C6 Nb1 Ta2 V3 (P4mm) by PBEsol -> elastic constant C33 642.5 GPa, elastic constant C44 177.0 GPa, Poisson's ratio (Hill average) 0.225, longitudinal speed of sound in a polycrystal 8.030 km/s, transverse speed of sound in a polycrystal 4.786 km/s, elastic Debye temperature 731.8 K
As1 Lu1 S2 (Cm) by r2SCAN -> lowest optical phonon at the zone centre (negative if imaginary) 60.49 cm⁻¹, mean electronic relative permittivity 6.442, long-wavelength refractive index (mean over directions) 2.538
ZrZnIn (P63/mmc) by HISS -> density of states within about 0.4 eV of the Fermi level 0.271 states/eV per atom
GaNbO4 (C2/m), +1.5% biaxial strain in the (001) plane by PET-MAD-S 1.6 (machine-learned potential) -> energy relative to the unstrained cell 5.686 meV/atom, mean in-plane stress, positive in tension 4.775 GPa